At the DFT-r2SCAN level, Ni₁₂IrZn₃ in P4/mmm, no. 123 shows a D(E_F) with spin-orbit interaction of 0.77 per eV per atom and an E_coh (SOC) of 4.18 eV atom⁻¹.
According to DFT-r2SCAN, CoAu₃Zn₄ in P4/mmm, no. 123 has a D(E_F) with spin-orbit interaction of 0.26 per eV per atom.
According to r2SCAN+rVV10, RbPdThS3 in P21/m has a D(E_F) with spin-orbit interaction of 0.13 per eV per atom.
At the DFT-r2SCAN level, Sr₆PtAg₅ in Cmmm, no. 65 shows a D(E_F) with spin-orbit interaction of 0.70 per eV per atom.
According to DFT-r2SCAN, Pd2Au2In in C2/m has a D(E_F) with spin-orbit interaction of 0.36 per eV per atom.
At the DFT-r2SCAN level, Sr₂ZnSbO₆ in I4/m, no. 87 shows a D(E_F) with spin-orbit interaction of 0.55 per eV per atom.
According to DFT-r2SCAN, Zr₄CoBi in P2₁/m, no. 11 has a D(E_F) with spin-orbit interaction of 0.81 per eV per atom.
At the DFT-r2SCAN level, Mg₆InSn₅ in Immm, no. 71 shows a D(E_F) with spin-orbit interaction of 0.33 per eV per atom.
At the DFT-r2SCAN level, BaNiRhSb₂ in I4̄m2, no. 119 shows a D(E_F) with spin-orbit interaction of 0.75 per eV per atom.
According to DFT-r2SCAN, Pd₂Pt₅Ga in Pbam, no. 55 has a D(E_F) with spin-orbit interaction of 0.91 per eV per atom.
At the DFT-r2SCAN level, URh₃B in Pm3̄m, no. 221 shows a D(E_F) with spin-orbit interaction of 0.81 per eV per atom.
At the DFT-r2SCAN level, PtCuZn₆ in R3̄m, no. 166 shows a D(E_F) with spin-orbit interaction of 0.22 per eV per atom and an E_coh (SOC) of 2.42 eV atom⁻¹.
At the DFT-r2SCAN level, Na₃PaPu₂S₆ in C2/m, no. 12 shows a D(E_F) with spin-orbit interaction of 0.60 per eV per atom.
According to DFT-r2SCAN, Sr2Au3InSn4 in P-4m2 has a D(E_F) with spin-orbit interaction of 0.21 per eV per atom.
According to DFT-r2SCAN, V₆WMo₃ in P2₁/m, no. 11 has a D(E_F) with spin-orbit interaction of 0.87 per eV per atom.
According to DFT-r2SCAN, Rh₂PtGa₃ in P3̄m1, no. 164 has a D(E_F) with spin-orbit interaction of 0.68 per eV per atom.